First-principles data

Q: What does sX-LDA give for the Ge_Mo defect in 3R-MoS2 (1 in 16) (remark: doubtful)?
A: The computed widest gap in the density of states around EF is 0.479 eV and the net magnetic moment of the simulation cell (spin only) is 2 Bohr magnetons.

Q: What does DFT-r2SCAN give for the neutral V_Br defect in BrCa2H3 (P-3m1, no. 164) (54-atom cell)?
A: The net magnetic moment of the simulation cell (spin only) is 1 Bohr magnetons and the maximum atom-resolved spin moment is 0.017 Bohr magnetons.

Q: What does PET-OMat-S (machine-learned potential) give for Bi5La3Nb (P6_3/mcm, no. 193)?
A: The ΔHf is -0.7 eV per atom.

Q: What does DFT-PBEsol give for the (100) facet of S2Sc3Se (Immm, no. 71) (5.5 Å film)?
A: The γ_surf is 1.1 J m-2.